Simulation summary

According to PBEsol on rescaled r²SCAN geometries, interstitial H paired with W substituting for Mo in Mo (molybdenum) [No. 229] (108-atom host supercell, defects separated by 4.80 Å, no host atom adjacent to both, 4 molybdenum atoms next to the hydrogen) (remark: not checked against measurements) has a binding energy of the complex (positive if association is favoured) of 0.001 eV.